We ran HSE on potassium hexachloromanganate(II) (K₄MnCl₆) in Im3̄m and found that its size of the largest magnetic moment inside any manganese atomic sphere is 4.51 μ_B.